With r2SCAN+rVV10, we obtain for a free-standing (101) film of 8 cation layers cut from non-polar orthorhombic (Pbcn) ZrO2 (indexed on a 5.0 × 5.6 × 5.2 Å cell, with 2 H2O taken up on each face per 41 Å² cell) (remark: not checked against measurements; the Pbcn crystal isn't quite a minimum; it may have no barrier to the lower form; sensitive to the arrangement of H; only metastable) a magnitude of the difference between its faces' vacuum levels of 0.00 eV.